{"compound": "zinc nickel palladium oxide ZnNiPdO₄", "space_group": "Imma, No. 74", "method": "hybrid DFT (HSE06)", "calculated band gap [eV]": 1.2}